DFT results

DFT-PBEsol gives RuCo₂NiSi₈ (P4/mmm, tetragonal) (remark: doubtful) an electronic DOS in a window of about ±0.4 eV centered on the Fermi energy of 0.351 states/eV per atom.